## NiHf6Te2 (space group P-62m)
DFT (r2SCAN) results
Hf 5d contribution to N(E_F) in states per eV per Hf atom: 0.54
Ni 3d contribution to N(E_F) in states per eV per Ni atom: 0.35
Te 5s contribution to N(E_F) in states per eV per Te atom: 0.011
Te 5p contribution to N(E_F) in states per eV per Te atom: 0.031

## Ca2HfRh5Si2 (space group P4/mbm)
DFT (r2SCAN) results
Ca 3d contribution to N(E_F) in states per eV per Ca atom: 0.12
Hf 5d contribution to N(E_F) in states per eV per Hf atom: 0.40
Rh 4d contribution to N(E_F) in states per eV per Rh atom: 0.26
Si 3p contribution to N(E_F) in states per eV per Si atom: 0.16

## La4Mg7Sn6 (space group C2/m)
DFT (r2SCAN) results
La 5d contribution to N(E_F) in states per eV per La atom: 0.98
La 4f contribution to N(E_F) in states per eV per La atom: 0.084
Sn 5s contribution to N(E_F) in states per eV per Sn atom: 0.013
Sn 5p contribution to N(E_F) in states per eV per Sn atom: 0.20

## Ni2DyP2 (space group I4/mmm)
DFT (r2SCAN) results
Dy 5d contribution to N(E_F) in states per eV per Dy atom: 0.28
Ni 3d contribution to N(E_F) in states per eV per Ni atom: 0.37
P 3p contribution to N(E_F) in states per eV per P atom: 0.18

## Mo15Ti (space group Cmmm)
DFT (r2SCAN) results
Ti 3d contribution to N(E_F) in states per eV per Ti atom: 0.37
Mo 4d contribution to N(E_F) in states per eV per Mo atom: 0.42

## Sn2MnZr3Hf3 (space group P-62m)
DFT (r2SCAN) results
Hf 5d contribution to N(E_F) in states per eV per Hf atom: 0.99
Zr 4d contribution to N(E_F) in states per eV per Zr atom: 0.84
Mn 3d contribution to N(E_F) in states per eV per Mn atom: 0.63
Sn 5s contribution to N(E_F) in states per eV per Sn atom: 0.010
Sn 5p contribution to N(E_F) in states per eV per Sn atom: 0.21

## ZnY3C3 (space group Pmma)
r2SCAN+rVV10 results
Y 4d contribution to N(E_F) in states per eV per Y atom: 0.37
Zn 3d contribution to N(E_F) in states per eV per Zn atom: 0.011
C 2p contribution to N(E_F) in states per eV per C atom: 0.13

## Ni3Ga4 (space group Ia-3d)
DFT (r2SCAN) results
Ni 3d contribution to N(E_F) in states per eV per Ni atom: 0.51
Ga 4s contribution to N(E_F) in states per eV per Ga atom: 0.041
Ga 4p contribution to N(E_F) in states per eV per Ga atom: 0.24

## Ag2Na (space group Fd-3m)
DFT (r2SCAN) results
Ag 4d contribution to N(E_F) in states per eV per Ag atom: 0.036

## AuCo8Zr3 (space group P3m1)
DFT (r2SCAN) results
Zr 4d contribution to N(E_F) in states per eV per Zr atom: 0.74
Co 3d contribution to N(E_F) in states per eV per Co atom: 1.07
Au 5d contribution to N(E_F) in states per eV per Au atom: 0.11

## ZnGa15 (space group P-6m2)
DFT (r2SCAN) results
Zn 3d contribution to N(E_F) in states per eV per Zn atom: 0.013
Ga 4s contribution to N(E_F) in states per eV per Ga atom: 0.11
Ga 4p contribution to N(E_F) in states per eV per Ga atom: 0.27

## Sn2InSe3 (space group Immm)
r2SCAN+rVV10 results
In 5s contribution to N(E_F) in states per eV per In atom: 0.39
In 5p contribution to N(E_F) in states per eV per In atom: 0.096
Sn 5s contribution to N(E_F) in states per eV per Sn atom: 0.043
Sn 5p contribution to N(E_F) in states per eV per Sn atom: 0.12
Se 4p contribution to N(E_F) in states per eV per Se atom: 0.16

## Bi2GaLa5 (space group Pbam)
r2SCAN+rVV10 results
La 5d contribution to N(E_F) in states per eV per La atom: 1.06
La 4f contribution to N(E_F) in states per eV per La atom: 0.083
Ga 4s contribution to N(E_F) in states per eV per Ga atom: 0.030
Ga 4p contribution to N(E_F) in states per eV per Ga atom: 0.27
Bi 6s contribution to N(E_F) in states per eV per Bi atom: 0.006
Bi 6p contribution to N(E_F) in states per eV per Bi atom: 0.083

## PtRh9V2 (space group P4/mmm)
DFT (r2SCAN) results
V 3d contribution to N(E_F) in states per eV per V atom: 0.76
Rh 4d contribution to N(E_F) in states per eV per Rh atom: 0.76
Pt 5d contribution to N(E_F) in states per eV per Pt atom: 0.95

## Os3Sc2Pa (space group P-3m1)
DFT (r2SCAN) results
Pa 6d contribution to N(E_F) in states per eV per Pa atom: 0.16
Pa 5f contribution to N(E_F) in states per eV per Pa atom: 0.21
Sc 3d contribution to N(E_F) in states per eV per Sc atom: 0.11
Os 5d contribution to N(E_F) in states per eV per Os atom: 0.26

## PtNi3Y2Si4 (space group P-4m2)
DFT (r2SCAN) results
Y 4d contribution to N(E_F) in states per eV per Y atom: 0.52
Ni 3d contribution to N(E_F) in states per eV per Ni atom: 0.39
Pt 5d contribution to N(E_F) in states per eV per Pt atom: 0.35
Si 3p contribution to N(E_F) in states per eV per Si atom: 0.26

## MnNiPtIn (space group F-43m)
DFT (r2SCAN) results
Mn 3d contribution to N(E_F) in states per eV per Mn atom: 0.26
Ni 3d contribution to N(E_F) in states per eV per Ni atom: 1.12
Pt 5d contribution to N(E_F) in states per eV per Pt atom: 0.37
In 5s contribution to N(E_F) in states per eV per In atom: 0.066
In 5p contribution to N(E_F) in states per eV per In atom: 0.38

## Y4CuZn2Ga (space group R-3m)
DFT (r2SCAN) results
Y 4d contribution to N(E_F) in states per eV per Y atom: 1.10
Cu 3d contribution to N(E_F) in states per eV per Cu atom: 0.17
Zn 3d contribution to N(E_F) in states per eV per Zn atom: 0.017
Ga 4s contribution to N(E_F) in states per eV per Ga atom: 0.026
Ga 4p contribution to N(E_F) in states per eV per Ga atom: 0.40

## Pd2B (space group Pnnm)
DFT (r2SCAN) results
Pd 4d contribution to N(E_F) in states per eV per Pd atom: 0.17
B 2p contribution to N(E_F) in states per eV per B atom: 0.23

## Ga5Zn4Ag (space group C2/m)
DFT (r2SCAN) results
Ag 4d contribution to N(E_F) in states per eV per Ag atom: 0.055
Zn 3d contribution to N(E_F) in states per eV per Zn atom: 0.010
Ga 4s contribution to N(E_F) in states per eV per Ga atom: 0.093
Ga 4p contribution to N(E_F) in states per eV per Ga atom: 0.31

## Ni2Zr2Ge (space group C2/c)
DFT (r2SCAN) results
Zr 4d contribution to N(E_F) in states per eV per Zr atom: 1.11
Ni 3d contribution to N(E_F) in states per eV per Ni atom: 0.60
Ge 4s contribution to N(E_F) in states per eV per Ge atom: 0.026
Ge 4p contribution to N(E_F) in states per eV per Ge atom: 0.33

## Zn3AuNa2 (space group R-3m)
DFT (r2SCAN) results
Au 5d contribution to N(E_F) in states per eV per Au atom: 0.081
Zn 3d contribution to N(E_F) in states per eV per Zn atom: 0.007

## NbMo4Cr (space group P4/mmm)
DFT (r2SCAN) results
Nb 4d contribution to N(E_F) in states per eV per Nb atom: 0.33
Mo 4d contribution to N(E_F) in states per eV per Mo atom: 0.32
Cr 3d contribution to N(E_F) in states per eV per Cr atom: 0.51

## Zr4CSb2As (space group P-3m1)
DFT (r2SCAN) results
Zr 4d contribution to N(E_F) in states per eV per Zr atom: 0.75
C 2p contribution to N(E_F) in states per eV per C atom: 0.098
Sb 5s contribution to N(E_F) in states per eV per Sb atom: 0.015
Sb 5p contribution to N(E_F) in states per eV per Sb atom: 0.26
As 4s contribution to N(E_F) in states per eV per As atom: 0.004
As 4p contribution to N(E_F) in states per eV per As atom: 0.10